DFT results

## potassium dichloroargentate (P4/mmm)
r2SCAN+rVV10 results
net magnetic moment: 0.00 μB per atom

## Zr5CuPb3 (P63/mcm)
r2SCAN results
net magnetic moment: 0.00 μB per atom

## K₂Pd₃Se₄ (Fddd)
r2SCAN results
net magnetic moment: 0.00 μB per atom

## claudetite (As2O3) (P21/c)
HSE06+D3 results
net magnetic moment: 0.00 μB per atom

## SrNi₁₂B₆ (R3̄m)
r2SCAN results
net magnetic moment: 0.00 μB per atom

## ThOs3Al2 (P6/mmm)
r2SCAN results
remark: the magnetic order is undecided
net magnetic moment: 0.00 μB per atom

## PrPd₅Cu₂ (I4/mmm)
PBEsol results
remark: 4f moments left out
net magnetic moment: 0.00 μB per atom

## KAg4Sb2 (R-3m)
r2SCAN results
net magnetic moment: 0.00 μB per atom

## NaMgCoH₆ (F4̄3m)
r2SCAN results
net magnetic moment: 0.00 μB per atom

## Nb₂W (Cmme)
r2SCAN results
net magnetic moment: 0.00 μB per atom

## Sr₃InN (Pm3̄m)
r2SCAN results
net magnetic moment: 0.00 μB per atom

## NbSiB (Cmcm)
r2SCAN results
net magnetic moment: 0.00 μB per atom